First-principles data

We ran DFT (PBEsol) on a Zr substitutional on Ti (Zr_Ti) in Be₄TiV in F4̄3m, #216 (with 12.5% zirconium) and found that its a is 6.284 Å, its average bond length at the dopant site (16 nearest neighbors) is 2.680 Å and its per-atom volume change ΔV/V0 is 1.333 %.